DFT results

A Ga atom (bonded to 4 O; 3.27 Å from the defect) at an O vacancy (charge +2; the missing O was bonded to 2 In and 2 Ga; nearest metals Ga at 2.1 Å, In at 2.3 Å, Ga at 2.4 Å, In at 2.7 Å and Ga at 3.3 Å) in amorphous In-Ga-Zn oxide (In:Ga:Zn = 2:3:1) was studied in LAK on r2SCAN geometries (remark: such values missed their lab check; a learned potential made the glass; the sign means little, as η is near 1), where its ⁷¹Ga quadrupolar coupling constant C_Q equals 18.1 MHz.

The silicon-silicon pair (Si_Hf–Si_Hf) in ferroelectric orthorhombic HfO2 (charge -2, C1 symmetry, local vibrational mode: the 5th highest of 7) was studied in DFT (r2SCAN) (remark: its lab check passed, but had no case like this; may lie within the host's longitudinal optical band), where its vibrational isotope shift Δν in the harmonic approximation with both Si atoms of the complex changed from ²⁸Si to ³⁰Si equals -2.5 cm-1 and its ¹⁶O → ¹⁸O isotope shift of the harmonic frequency for a nearby O atom equals -5.7 cm-1.

The sulfur-sulfur pair (S_Ge–S_Ge) in Ge (at the measured lattice, charge +2, D3d symmetry, local vibrational mode: the highest of 2, shared by the defect's S and S, 2-fold degenerate) was studied in hybrid DFT (HSE06), where its harmonic vibrational frequency (64-site supercell, single k-point) equals 316 cm-1.

NbC (Fm-3m) (in tension along [111], other stresses relaxed) was studied in DFT-PBEsol (remark: the same calculation in r2SCAN missed its lab check; in r2SCAN an instability sets in before the peak), where its ideal tensile strength (first maximum of the true stress) equals 78.6 GPa.